MgHfRuPt in F-43m by r2SCAN → formation energy -0.82 eV per atom
Mg₄IrBi in C2/c by r2SCAN → mean Bader basin volume (Mg) 9.1 Å³, mean Bader basin volume (Ir) 46.8 Å³, mean Bader basin volume (Bi) 63.9 Å³
Tl₅LaS₄ in C2/m by r²SCAN+rVV10 → electron density of states mass 1.1 m_e, effective density of conduction states at 300 K 2.7e+19 per cm³, distance to the next conduction band 0.95 eV, hole mass 0.38 m_e, hole density of states mass 0.49 m_e, effective density of valence states at 300 K 8.5e+18 per cm³
Mn3Cr3Se8 in R-3m by r2SCAN → electrons per atom (filled shells, Mn 3d) 5.3, band centre from the Fermi level (filled shells, Mn 3d) -3.75 eV, electrons per atom (filled shells, Cr 3d) 4.7, band centre from the Fermi level (filled shells, Cr 3d) -2.70 eV, electrons per atom (filled shells, Se 4p) 4.8, band centre from the Fermi level (filled shells, Se 4p) -3.40 eV
NiPd₁₄Te in Amm2 by r2SCAN → mean Bader charge (Ni) 0.35 e, mean Bader charge (Pd) -0.06 e, mean Bader charge (Te) 0.44 e
CaYIrAg in P4mm by r2SCAN → states at the Fermi level 0.55 per eV per atom
HfRu₃Ga₂ in P-3m1 by r2SCAN → states at the Fermi level 0.59 per eV per atom
Eu₂BrClF₂ in P4mm by r2SCAN → magnetic moment 2.33 μB per atom